Simulation summary

## cyclo[C(CH₂CH₃)CH₂CH₂CH₂CH₂] surface species on nickel (111)
rev-vdW-DF2 results
remark: this method missed its lab check; some starts fell apart, so it may be short-lived
ΔE_f [CH₄(g)/H₂(g) reference]: 4.89 eV

## hydrolysis of the Si–H bond of the silicon cluster model SiH(SiH₃)₂-H in water, 2 additional explicit water molecules, pure water, direct pathway without an adduct
ωB97M-V/C-PCM//B3LYP-D4 results
remark: this method missed its lab check
relative Gibbs energy of the pre-reactive complex (25 °C, separated reactants as zero): 32.2 kJ/mol
relative Gibbs free energy of the TS for Si–O formation, Si–H cleavage and 3 H transfers at 25 °C (separated reactants = 0): 151.7 kJ/mol
Gibbs free energy of the product complex relative to the separated reactants at 25 °C: -26.6 kJ/mol

## monoclinic HfO2 (P21/c), B on O's site, on the 4e site with 3 Hf + 1 O neighbours at a mean 2.19 Å
HSE06 results
remark: a further charge may be stable
highest stable charge state: 5 e
lower limit of the stable charge states: -3 e

## gas-phase reaction SnMe3(O2CH) → SnHMe3 + CO2
ωB97M(2)//PBE0-D3(BJ) results
remark: not checked against measurements
reaction enthalpy change, ΔH_rxn (298 K): 48.4 kJ/mol

## elementary step NH(ads) + O(ads) → OH(ads) + N(ads) on Ru(101̄1)
harmonic transition-state theory on rev-vdW-DF2 results
remark: this method missed its lab check on barriers
200 °C forward rate constant per site at unit coverages, log10(k/s⁻¹): -1.0
300 °C forward rate constant per site at unit coverages, log10(k/s⁻¹): 1.4
400 °C forward rate constant per site at unit coverages, log10(k/s⁻¹): 3.1
log10 of the backward rate constant in site⁻¹ s⁻¹ at 300 °C and unit coverages: 5.6

## hydrolysis of the Sc–O bond in the Sc₂O₃ cluster model Sc(OH)F(H₂O)-OSc(OH)₂(H₂O) by H2O in aqueous solution, pure-water hydrolysis, 3 explicit water molecules added
ωB97M-V/SMD//B3LYP-D4 results
remark: this method missed its lab check; includes the metal's uptake of water; the metal may hold too few waters; forms with a further bridge, which can be much lower, were left out
relative Gibbs energy of the pre-reactive complex (25 °C, separated reactants as zero): -54.2 kJ/mol
Gibbs free energy of activation for Sc–O bond cleavage at 25 °C relative to the separated reactants: -6.7 kJ/mol
Gibbs free energy of the product complex relative to the separated reactants at 25 °C: -37.4 kJ/mol

## reaction Ta(N(CH3)2)3(NH3)* → Ta(HN(CH3)2)(N(CH3)2)2(NH2)* on N-terminated ε-TaN(10-11)
optB88-vdW//rev-vdW-DF2 results
remark: this method puts whole depositions too far uphill
ΔE of reaction with adsorbates at infinite separation: -0.26 eV

## a-InGaZnO₄ (low density, 4.75 g/cc), O atom (neighbours Zn at 1.83 Å (which has 3 O), Ga at 1.88 Å (4 O), In at 2.08 Å (4 O); 3.21 Å from the defect) at an O vacancy (charge +2; the missing O was bonded to 2 In and 1 Zn; nearest metals Zn at 2.4 Å, Zn at 2.8 Å, In at 2.9 Å, Ga at 3.9 Å and Zn at 4.0 Å), broadened by 1 eV, energy scale aligned to the experimental peak of ZnO
r2SCAN with half a core hole results
remark: not checked against measurements; a learned potential made the glass; includes a lasting rearrangement of the glass
absolute height of the 1st of 4 peaks in the oxygen K-edge absorption spectrum: 0.78 Mb
σ_abs at O K-edge peak 2 of 4: 1.05 Mb
peak absorption cross section σ_peak at the oxygen K edge (3rd peak out of 4): 0.62 Mb
oxygen K-edge X-ray absorption cross section at peak 4 of 4: 0.54 Mb